First-principles data

Task: estimate the r2SCAN with HSE06's shift result for a-SiAlCaON (24 at.% Si, 13.4 at.% Al, 2 at.% Ca, 41.8 at.% O and 18.8 at.% N) (remark: a learned potential made the glass).
Answer: calculated Tauc band gap 5.42 eV and index of refraction (n) for 633 nm light 1.725

Q: What does r2SCAN with HSE06's shift give for amorphous Ge37Se42S21 (remark: a learned potential made the glass; this method failed a lab check: Tauc gap, between like materials)?
A: The calculated Tauc band gap is 1.54 eV.

Q: What does r2SCAN with HSE06's shift give for amorphous tantalum zirconium barium oxide (Zr/(Ta+Zr+Ba) = 0.32, Ba/(Ta+Zr+Ba) = 0.08) (remark: a learned potential made the glass)?
A: The calculated Tauc band gap is 4.74 eV and the index of refraction (n) for 633 nm light is 2.116.

Task: estimate the r2SCAN with HSE06's shift result for amorphous Hf65Al35 oxide (remark: a learned potential made the glass).
Answer: calculated Tauc band gap 5.71 eV and index of refraction (n) for 633 nm light 1.970

Q: What does r2SCAN with HSE06's shift give for amorphous silicon barium boron oxide (Ba/(Si+Ba+B) = 0.32, B/(Si+Ba+B) = 0.12) (remark: a learned potential made the glass)?
A: The calculated Tauc band gap is 6.14 eV and the index of refraction (n) for 633 nm light is 1.618.

Task: estimate the r2SCAN with HSE06's shift result for a-SiAlON (31.8 at.% Si, 7 at.% Al, 35.5 at.% O and 25.7 at.% N) (remark: a learned potential made the glass).
Answer: calculated Tauc band gap 5.50 eV and index of refraction (n) for 633 nm light 1.729

Q: What does r2SCAN with HSE06's shift give for a-Te-Ge-Se-Sn (32 at.% Ge, 15 at.% Se and 12 at.% Sn, balance Te) (remark: a learned potential made the glass; this method failed a lab check: Tauc gap, between like materials)?
A: The calculated Tauc band gap is 0.283 eV.

Q: What does r2SCAN with HSE06's shift give for amorphous As31Ge25Se44 (remark: a learned potential made the glass; this method failed a lab check: Tauc gap, between like materials)?
A: The calculated Tauc band gap is 1.22 eV.

Task: estimate the r2SCAN with HSE06's shift result for a-Sn-Hf-Si-O (cation ratio Sn:Hf:Si = 50:30:20) (remark: a learned potential made the glass).
Answer: calculated Tauc band gap 3.48 eV and index of refraction (n) for 633 nm light 1.948

Task: estimate the r2SCAN with HSE06's shift result for amorphous aluminum yttrium strontium oxide (Y/(Al+Y+Sr) = 0.32, Sr/(Al+Y+Sr) = 0.14) (remark: a learned potential made the glass).
Answer: calculated Tauc band gap 5.50 eV and index of refraction (n) for 633 nm light 1.778

Task: estimate the r2SCAN with HSE06's shift result for amorphous Ge47Te27Se26 (remark: a learned potential made the glass; this method failed a lab check: Tauc gap, between like materials).
Answer: calculated Tauc band gap 0.655 eV

Task: estimate the r2SCAN with HSE06's shift result for amorphous germanium zirconium barium oxide (Zr/(Ge+Zr+Ba) = 0.34, Ba/(Ge+Zr+Ba) = 0.07) (remark: a learned potential made the glass).
Answer: calculated Tauc band gap 5.14 eV and index of refraction (n) for 633 nm light 1.859

Q: What does r2SCAN with HSE06's shift give for a-HfYZrON (20.2 at.% Hf, 14.5 at.% Y, 3.4 at.% Zr, 47.6 at.% O and 14.2 at.% N) (remark: a learned potential made the glass)?
A: The calculated Tauc band gap is 3.86 eV and the index of refraction (n) for 633 nm light is 2.222.

Q: What does r2SCAN with HSE06's shift give for a-SiSrCaON (25.9 at.% Si, 14.5 at.% Sr, 3.5 at.% Ca, 28.6 at.% O and 27.5 at.% N) (remark: a learned potential made the glass)?
A: The calculated Tauc band gap is 4.56 eV and the index of refraction (n) for 633 nm light is 1.831.

Q: What does r2SCAN with HSE06's shift give for amorphous Ge45Te50Se5 (remark: a learned potential made the glass; this method failed a lab check: Tauc gap, between like materials)?
A: The calculated Tauc band gap is 0.251 eV.

Q: What does r2SCAN with HSE06's shift give for amorphous aluminum hafnium titanium oxide (Hf/(Al+Hf+Ti) = 0.24, Ti/(Al+Hf+Ti) = 0.09) (remark: a learned potential made the glass)?
A: The calculated Tauc band gap is 4.79 eV and the index of refraction (n) for 633 nm light is 1.873.

Task: estimate the r2SCAN with HSE06's shift result for amorphous La54Hf24Al22 oxynitride with 48% N (remark: a learned potential made the glass).
Answer: calculated Tauc band gap 3.18 eV and index of refraction (n) for 633 nm light 2.345

Q: What does r2SCAN with HSE06's shift give for amorphous As31In7Se62 (remark: a learned potential made the glass; this method failed a lab check: Tauc gap, between like materials)?
A: The calculated Tauc band gap is 1.49 eV.

Q: What does r2SCAN with HSE06's shift give for a-YSrON (38.8 at.% Y, 7.9 at.% Sr, 27.7 at.% O and 25.6 at.% N) (remark: a learned potential made the glass)?
A: The calculated Tauc band gap is 2.62 eV and the index of refraction (n) for 633 nm light is 2.337.

Q: What does r2SCAN with HSE06's shift give for amorphous Al79Zr21 oxide (remark: a learned potential made the glass)?
A: The calculated Tauc band gap is 5.43 eV and the index of refraction (n) for 633 nm light is 1.815.

Q: What does r2SCAN with HSE06's shift give for amorphous tin germanium zinc aluminum oxide (Ge/(Sn+Ge+Zn+Al) = 0.25, Zn/(Sn+Ge+Zn+Al) = 0.1, Al/(Sn+Ge+Zn+Al) = 0.08) (remark: a learned potential made the glass)?
A: The calculated Tauc band gap is 2.71 eV and the index of refraction (n) for 633 nm light is 1.966.

Q: What does r2SCAN with HSE06's shift give for amorphous tantalum zirconium oxide (Zr/(Ta+Zr) = 0.44) (remark: a learned potential made the glass)?
A: The calculated Tauc band gap is 4.70 eV and the index of refraction (n) for 633 nm light is 2.189.

Q: What does r2SCAN with HSE06's shift give for amorphous Al31Ti24Si23Hf22 oxide (remark: a learned potential made the glass)?
A: The calculated Tauc band gap is 4.37 eV and the index of refraction (n) for 633 nm light is 1.886.

Q: What does r2SCAN with HSE06's shift give for a-SiAlON (34.7 at.% Si, 4.7 at.% Al, 28.4 at.% O and 32.1 at.% N) (remark: a learned potential made the glass)?
A: The calculated Tauc band gap is 5.03 eV and the index of refraction (n) for 633 nm light is 1.801.

Q: What does r2SCAN with HSE06's shift give for amorphous Zr73Hf27 oxynitride with 11% N (remark: a learned potential made the glass)?
A: The calculated Tauc band gap is 4.03 eV and the index of refraction (n) for 633 nm light is 2.264.

Task: estimate the r2SCAN with HSE06's shift result for a-Te-Sb-Ga (25 at.% Sb and 14 at.% Ga, balance Te) (remark: a learned potential made the glass; this method failed a lab check: Tauc gap, between like materials).
Answer: calculated Tauc band gap 0.872 eV

Task: estimate the r2SCAN with HSE06's shift result for a-SiMgON (27 at.% Si, 17.2 at.% Mg, 25.1 at.% O and 30.7 at.% N) (remark: a learned potential made the glass).
Answer: calculated Tauc band gap 4.53 eV and index of refraction (n) for 633 nm light 1.840

Task: estimate the r2SCAN with HSE06's shift result for amorphous silicon aluminum oxide (Al/(Si+Al) = 0.34) (remark: a learned potential made the glass).
Answer: calculated Tauc band gap 6.35 eV and index of refraction (n) for 633 nm light 1.500

Task: estimate the r2SCAN with HSE06's shift result for amorphous tin aluminum oxide (Al/(Sn+Al) = 0.29) (remark: a learned potential made the glass).
Answer: calculated Tauc band gap 2.70 eV and index of refraction (n) for 633 nm light 1.973

Q: What does r2SCAN with HSE06's shift give for amorphous Hf50Ti45La5 oxide (remark: a learned potential made the glass)?
A: The calculated Tauc band gap is 4.20 eV and the index of refraction (n) for 633 nm light is 2.216.

Task: estimate the r2SCAN with HSE06's shift result for a-Te-Ge-Ga (31 at.% Ge and 22 at.% Ga, balance Te) (remark: a learned potential made the glass; this method failed a lab check: Tauc gap, between like materials).
Answer: calculated Tauc band gap 0.635 eV

Q: What does r2SCAN with HSE06's shift give for amorphous silicon aluminum sodium oxide (Al/(Si+Al+Na) = 0.31, Na/(Si+Al+Na) = 0.1) (remark: a learned potential made the glass)?
A: The calculated Tauc band gap is 6.50 eV and the index of refraction (n) for 633 nm light is 1.513.